compound  space group  case  functional  result  expt.
Na3SrEu2Bi3  Amm2, #38  151Eu Mössbauer spectroscopy  r²SCAN+rVV10  isomer shift (IS) at the Eu site relative to EuF3 -11.7 mm/s; europium nuclear quadrupole coupling e²Qq 11.89 mm/s; main component V_zz of the EFG tensor at Eu 9.46 ×10²¹ V/m²; (V_xx − V_yy)/V_zz at the Eu site 0.06  -
La2Pt4Ga3Sn  P-4m2, #115  -  DFT (r2SCAN)  CIE 1976 lightness 78; a* value 0.00; b* coordinate in CIELAB colour space 9; C* 9  -
MoCoP  Pnma, #62  -  DFT (r2SCAN)  number of 4d electrons per molybdenum atom in filled states 5.5; E_F-referenced center of mass of the occupied Mo 4d partial DOS -3.21 eV; number of 3d electrons per cobalt atom in filled states 7.9; E_F-referenced center of mass of the occupied Co 3d partial DOS -2.49 eV; number of 3p electrons per phosphorus atom in filled states 3.5; E_F-referenced center of mass of the occupied P 3p partial DOS -5.90 eV  -
C10H13ClO2  P21  -  r²SCAN+rVV10  elastic stiffness constant C44 4.1 GPa; elastic stiffness constant C55 5.0 GPa; elastic stiffness constant C66 11.2 GPa; elastic stiffness constant C15 -0.2 GPa; elastic stiffness constant C25 -0.6 GPa; elastic stiffness constant C35 0.9 GPa  -
C26H28CoN2O10  P-1, #2  -  r²SCAN+rVV10  net magnetic moment μ 0.04 Bohr magnetons per atom  -
Th2Se5  Pbcn, #60  -  DFT (r2SCAN)  hole mass along the a-axis 0.14 m_e; hole mass parallel to the c-axis 0.15 m_e; hole mass along the b-axis 6.8 m_e  -
Sr2MgRhO6  I4/m, #87  -  r²SCAN shifted to the HSE06 gap  n_∞ 2.96; ε_inf 8.76; n(589 nm) 2.18; long-wavelength birefringence 0.053; birefringence (λ = 589 nm) 0.608; direct optical absorption onset E_onset at 1 μm⁻¹ 1.34 eV  -
ZnZr2Se4  Fd-3m, #227  -  DFT (r2SCAN)  Zn 3d contribution to N(E_F) in states per eV per Zn atom 0.003; Zr 4d contribution to N(E_F) in states per eV per Zr atom 1.76; Se 4p contribution to N(E_F) in states per eV per Se atom 0.11  -
Y2Sc5Ir3  Cmc21, #36  -  DFT (r2SCAN)  volume 21.4 Å^3/atom  -
HgNiPuO6  C2/c  -  r²SCAN+U  net magnetic moment μ 0.00 Bohr magnetons per atom  -
RuRh2PtGa4  R-3m, #166  -  DFT (r2SCAN)  ε_2 at 0.5 eV excluding the intraband (Drude) term 27; ε_2 at 0.75 eV excluding the intraband (Drude) term 33; ε_2 at 1 eV excluding the intraband (Drude) term 29; ε_2 at 1.25 eV excluding the intraband (Drude) term 23; ε_2 at 1.5 eV excluding the intraband (Drude) term 18; ε_2 at 2 eV excluding the intraband (Drude) term 22  -
TiTeSe4  C2/m  -  r²SCAN+rVV10  hole effective mass at 2° from the c axis 0.092 m_e; hole mass along the b-axis 0.22 m_e; effective hole mass along a direction tilted 2° from the normal to the b–c plane 0.88 m_e  -
rhenium oxytetrafluoride  C2/c, #15  -  r²SCAN+rVV10  electron effective mass along [010] 3.0 m_e  -
CsRuBr6  F-43m, #216  -  r²SCAN+rVV10  number of 5p electrons per cesium atom in filled states 6.0; VBM-referenced center of mass of the occupied Cs 5p partial DOS -6.64 eV; number of 4d electrons per ruthenium atom in filled states 6.3; VBM-referenced center of mass of the occupied Ru 4d partial DOS -3.80 eV; number of 4p electrons per bromine atom in filled states 5.3; VBM-referenced center of mass of the occupied Br 4p partial DOS -1.71 eV  -
La3Al2Sn2  Immm, #71  -  DFT (r2SCAN)  elastic stiffness constant C11 130 GPa; elastic stiffness constant C12 40.4 GPa; elastic stiffness constant C13 29.6 GPa; elastic stiffness constant C22 82.7 GPa; elastic stiffness constant C23 34.7 GPa; elastic stiffness constant C33 130 GPa  -
Ba2Ag2In  P4/mbm, #127  -  DFT (r2SCAN)  Ba 5d contribution to N(E_F) in states per eV per Ba atom 0.79; Ag 4d contribution to N(E_F) in states per eV per Ag atom 0.035; In 5s contribution to N(E_F) in states per eV per In atom 0.045; In 5p contribution to N(E_F) in states per eV per In atom 1.39  -
NaBa4Pu3O12  C2/m, #12  -  DFT (r2SCAN)  average electron effective mass 26.00 m_e  -
LaScAl6  P-6m2, #187  -  DFT (r2SCAN)  number of 3p electrons per aluminum atom in filled states 2.1; E_F-referenced center of mass of the occupied Al 3p partial DOS -3.18 eV  -
Ti5VMn4  P4/mmm, #123  -  DFT (r2SCAN)  minimum Ti–Mn interatomic distance 2.65 Å; minimum Ti–V interatomic distance 2.72 Å  -
Rb3Ce2PuS6  C2/m, #12  -  r²SCAN+rVV10 shifted to the HSE06 gap  direct optical absorption onset E_onset at 1 μm⁻¹ 2.83 eV; theoretical optical absorption onset relative to E_g 0.23 eV; direct optical absorption onset E_onset at 10 μm⁻¹ 4.42 eV; optical absorption coefficient for vertical transitions at a wavelength of 589 nm 0.00 per μm; maximum theoretical PV efficiency for a 0.5-micrometer-thick absorber (direct absorption only) 4.3 %  -
HfVIr  Imma  -  DFT (r2SCAN)  NN V–V separation 2.48 Å; minimum V–Ir interatomic distance 2.57 Å; minimum Hf–V interatomic distance 2.95 Å  -
Y8PtS3  P63mc, #186  -  r²SCAN+rVV10  density of states at the Fermi level 0.61 per eV per atom  -
Zr5Ga2Se2  Cmce, #64  -  DFT (r2SCAN)  number of 4p electrons per selenium atom in filled states 4.4; E_F-referenced center of mass of the occupied Se 4p partial DOS -5.34 eV  -
EuAuSb  P63/mmc, #194  -  r²SCAN+rVV10  E_F-referenced center of mass of the occupied Sb 5s partial DOS -10.20 eV; number of 5p electrons per antimony atom in filled states 3.8; E_F-referenced center of mass of the occupied Sb 5p partial DOS -3.30 eV  -
Cs4BaP6O18  P31c  -  r²SCAN shifted to the HSE06 gap  direct optical absorption onset E_onset at 1 μm⁻¹ 7.91 eV; theoretical optical absorption onset relative to E_g 0.92 eV; direct optical absorption onset E_onset at 10 μm⁻¹ 8.69 eV; optical absorption coefficient for vertical transitions at a wavelength of 589 nm 0.00 per μm; maximum theoretical PV efficiency for a 0.5-micrometer-thick absorber (direct absorption only) 0.0 %  -
Ca3Ce2ThP6  C2/m, #12  -  r²SCAN+rVV10  theoretical band gap E_g 0.83 eV  -
calcium pyroniobate  C2/m, #12  -  hybrid DFT (HSE06)  theoretical smallest direct gap 5.80 eV; bandgap calculated with spin–orbit coupling (SOC) 5.70 eV  Ca2Nb2O7 (phase not stated): band gap 4.3 eV (powder)
Cr3Fe2Si2  R3m  -  DFT (r2SCAN)  bulk modulus 161 GPa  -
RbK2LiH4  Cmcm  -  r²SCAN+SOC  valence-band spin splitting 0.00 meV; spin-splitting parameter α of the valence band 0.00 eV Å; spin splitting of the conduction band 0.00 meV; spin-splitting coefficient α_CB 0.00 eV Å  -
C10H12ClF6N4OPPtS  P-1, #2  -  r²SCAN+rVV10  number of 3p electrons per sulfur atom in filled states 2.4; VBM-referenced center of mass of the occupied S 3p partial DOS -5.76 eV; number of 3p electrons per chlorine atom in filled states 5.5; VBM-referenced center of mass of the occupied Cl 3p partial DOS -1.68 eV; number of 2p electrons per fluorine atom in filled states 5.6; VBM-referenced center of mass of the occupied F 2p partial DOS -4.34 eV  -
Sr3Ag2Sn  Cmmm, #65  -  DFT (r2SCAN)  CIE 1976 lightness 76; a* value 1; b* coordinate in CIELAB colour space 7; C* 7  -
Sc3Co2NiSn3  P-62m, #189  -  DFT (r2SCAN)  ε_2 at 0.5 eV excluding the intraband (Drude) term 12; ε_2 at 0.75 eV excluding the intraband (Drude) term 15; ε_2 at 1 eV excluding the intraband (Drude) term 25; ε_2 at 1.25 eV excluding the intraband (Drude) term 28; ε_2 at 1.5 eV excluding the intraband (Drude) term 25; ε_2 at 2 eV excluding the intraband (Drude) term 27  -